Computed values

r2SCAN+rVV10//rev-vdW-DF2 predicts that SiH2I2 on δ-Ni2Si(100) in the b < a < c setting, Ni-terminated, precovered with PF3 (2.9 nm⁻²) (1.05 nm² cell) (remark: the same calculation in rev-vdW-DF2 missed its lab check on clean surfaces; the layer rearranges into a higher form than its reference, and a lower one may exist; a pose with a barely broken bond is lower; an adsorbate has partly split; an adsorbed state may be short-lived; it may split as it lands) has a chemisorption or physisorption energy (negative if bound) of -2.43 eV and a ΔΔE_ads vs. clean surface (positive = weaker binding) of 0.42 eV. LAK on r2SCAN geometries gives an O atom (bonded to 3 In; 2.85 Å from the defect) at an O vacancy (charge 0; the missing O was bonded to 2 In and 2 Ga; nearest metals In at 1.8 Å, Ga at 1.8 Å, In at 2.1 Å, Ga at 2.3 Å and Ga at 3.7 Å) in a-In-Ga-O (cation ratio In:Ga = 2:1) (remark: such values missed their lab check; a learned potential made the glass) an electric quadrupole coupling constant C_Q of the O-17 nucleus of 4.62 MHz. DD-PBE0 on HSE06 geometries gives Zn on B's site in BN (F-43m) (charge +1, spin 1, about C3v symmetry) a spin population summed over all B atoms of -0.01 electrons, a spin population summed over all N atoms of 1.87 electrons and a spin population summed over all Zn atoms of 0.14 electrons. r²SCAN gives monoclinic (P21/c) HfO2 with Sr on 3.12% of the cation sites and W on 3.12% of the cation sites (stress-free, one quasi-random Hf30SrWO64 cell) (remark: not checked against measurements) an energy relative to the polar orthorhombic Pca2_1 phase of -50.2 meV per formula unit. HSE06 predicts that the Ge–Mg complex (Ge_Al–Mg_Al) in α-aluminum oxide (charge -1, spin 1/2, about C3 symmetry, nucleus: Al with 6 O at 1.85 to 2.00 Å, 3.53 Å from the atom with the most spin, mean of 3 alike) (remark: this charge is never the stable one; the isotropic part lacks core polarization) has a ²⁷Al principal hyperfine constant Aii (smallest in magnitude) of 2.25 MHz, an intermediate-magnitude principal value of the ²⁷Al hyperfine tensor of 2.70 MHz and a largest-magnitude principal value of the ²⁷Al hyperfine tensor of 4.57 MHz. RPBE//rev-vdW-DF2 gives CCCC(C)O* dissociating to CCCCC* + O* on Al/Cu-terminated θ-CuAl2(101) (remark: the surface itself rearranges) an intrinsic activation energy of the surface step, from the adsorbed reactant of 0.96 eV. r²SCAN gives a Si dangling bond (backed by two Si and one O) with added O near the interface of HfO2 on Si(001) (0.6 Å into the Si from interface 2, the lower (001) face of Si against HfO2) (remark: one site in one model; shallow levels aren't counted; a lower structure may be missing; the passivant also bonds to other atoms) a charge state stable for all Fermi levels in the Si band gap of -1 e. r2SCAN on r2SCAN+rVV10 geometries predicts that an O atom (in CO2; bonded to C; accepting 2 H bonds from N) of reacted CO2 (turned into CHNO2 (with NH from the slab, on Ti)) on TiN(111), with a full layer of NH in the places of the next N (coverage 1.08 per nm²) (remark: an idealized termination; other products may be lower) has a ground-state Bader charge of O of -1.25 e, a QTAIM charge of O in the presence of the core hole, including the hole's charge of -0.73 e and an adsorbate Bader electron gain in the core-hole state (overstates charge transfer) of 0.52.